{"formula": "CuAgCl₂", "sg": "R-3m", "case": "at 4 GPa", "xc": "GFN1-xTB (tight binding)", "calculated direct band gap [eV]": 0.840}
{"formula": "cinnabar-type CdTe", "case": "on the lattice of HgTe", "xc": "HSE06@PBE", "calculated VBM–CBM gap [eV]": 0.92, "measured": "unstrained CdTe (zincblende, F-43m): band gap 1.56 eV (300 K)"}
{"formula": "AlMn₃C", "sg": "Pm-3m", "case": "-0.8% uniaxial strain along [110]", "xc": "DFT-PBE", "mean atomic volume [A^3/atom]": 10.9}
{"formula": "Ca₃AsSb", "sg": "Pm-3m", "case": "-2.4% uniaxial strain along [110]", "xc": "DFT-PBEsol", "mass density [g/cm3]": 3.333, "average nearest-neighbor distance [angstrom]": 2.910, "minimum first-shell coordination distance d_min of Sb [angstrom]": 3.743, "longest Sb bond length in the first coordination shell [angstrom]": 3.886, "mean transverse strain ε_trans [%]": 0.694}
{"formula": "GaInAsSb", "sg": "R3m", "xc": "DFT-PBE", "remark": "without LO-TO splitting", "highest phonon wavenumber at q = 0 (without LO–TO splitting) [cm⁻¹]": 229}
{"formula": "PbTaCSn", "sg": "P3m1", "xc": "PET-OMat-S (machine-learned potential)", "ΔEf [eV per atom]": 0.71}
{"formula": "AgCuAl", "sg": "C2/m", "case": "+3% biaxial strain in the (001) plane", "xc": "PET-OMAD-S (machine-learned potential)", "mean atomic volume [A^3/atom]": 14.3}
{"formula": "Ge₉Si", "sg": "R3m", "case": "+2.4% biaxial strain in the (0001) plane", "xc": "GFN1-xTB (tight binding)", "mean atomic volume [A^3/atom]": 24.9}